First-principles data

With GGA-PBE, we obtain for the (101) face of tetragonal MnSn₂ (I4/mcm) (10.3 Å thick layer) a density of states within about 0.2 eV of the Fermi energy of 0.580 states/eV per atom, a spin polarisation of the electronic states near the Fermi level of -25.01 % and a maximum local spin moment of 3.383 μ_B.